DFT results

Q: What does hybrid DFT (HSE06) give for a substitutional manganese atom (Mn_Si) in elemental silicon (charge -2, spin 5/2, about Td symmetry, nucleus: Si with 4 Si at 2.33 to 2.36 Å, 3.87 Å from the atom with the most spin, mean of 12 alike) (remark: rough, as it's sensitive to the k-mesh; the isotropic part lacks core polarization)?
A: The ²⁹Si principal hyperfine coupling constant (smallest in magnitude) is -3.70 MHz, the intermediate-magnitude principal value of the ²⁹Si hyperfine tensor is -3.84 MHz and the largest-magnitude principal component of A(²⁹Si) is -4.94 MHz.

Task: estimate the PBEsol + non-self-consistent spin-orbit coupling on rescaled r2SCAN geometries result for a free-standing [2-1-10] nanowire (d = 0.6 nm) of tungsten monocarbide (No. 187) (8 atoms per unit cell, composition W4C4, T = 300 K, transport along the wire axis) (remark: not checked against measurements).
Answer: ballistic conductance at -0.2 eV relative to the Fermi level 4.40 G₀, ballistic conductance at -0.1 eV relative to the Fermi level 4.15 G₀, ballistic conductance at +0.1 eV relative to the Fermi level 3.29 G₀ and ballistic conductance at +0.2 eV relative to the Fermi level 3.12 G₀